Computed values

When hexagonal YSc₂(11-20) (P6/mmm, No. 191) is calculated with r²SCAN, the work function φ is 3.6 eV.

When Rb3CrSe4 (Pnma) is calculated with r2SCAN+rVV10, the atomic volume is 32 Å³ per atom.

When tetragonal ordered Ba₀.₂₅Ca₀.₇₅CuN (P-42m, No. 111) is calculated with HSE, the theoretical direct band gap is 0.90 eV and the theoretical E_g (with SOC) is 0.89 eV.

When ThSiO4 (Ia-3d) is calculated with r²SCAN, the net magnetization is 0.0 μB/atom.

We ran r2SCAN+rVV10 on tetragonal RbCdAs (P4/nmm, No. 129) and found that its net magnetization is 0.0 μB/atom.

When CaTi4SiN3 (P4/nmm) is calculated with r²SCAN, the atomic volume is 14 Å³ per atom.

We ran HSE on tetragonal NaSr₄SiS₄ (P-42m, No. 111) and found that its theoretical direct band gap is 1.12 eV and its theoretical E_g (with SOC) is 0.72 eV.

When triclinic Sr₂₁Zn₄₁Si₃P₄₀ (P1, No. 1) is calculated with LAK, the theoretical density is 4.35 g/cm3 and the E_hull (compound itself excluded from the hull) is 14 meV atom⁻¹.

When rhombohedral Mg₂AlNbO₆ (R3, No. 146) is calculated with r²SCAN, the shear modulus G is 94 GPa and the tensile modulus is 240 GPa.

We ran r2SCAN+U on tetragonal WBO₄(112) (I4₁/amd, No. 141) and found that its specific surface energy is 1.1 J/m².

We ran r²SCAN on rhombohedral V₅Mn₄Fe₂ (R-3m, No. 166) and found that its K_0 is 114 GPa.

We ran r²SCAN on monoclinic Y₄NiO₇ (C2/m, No. 12) and found that its atomic volume is 13 Å³ per atom.